Calculated properties

With r2SCAN+rVV10, we obtain for the reaction Ru(dmpd)* + H2 → RuH(dmpd)* + H* (with that H on an atom that held the fragment) on amorphous SiO2 with 4.1 OH per nm², carrying the product of O-H* + Ru(dmpd)2 → O-Ru(dmpd)* + Hdmpd (cell footprint 1.45 nm²) (remark: one patch of a glass that a learned potential made; the precursor's own reaction is doubtful; the slab has a lower form) a transition-state Bader charge of the reacting O atom of -1.46 e and a transition-state Bader charge of the reacting Ru atom of 0.81 e.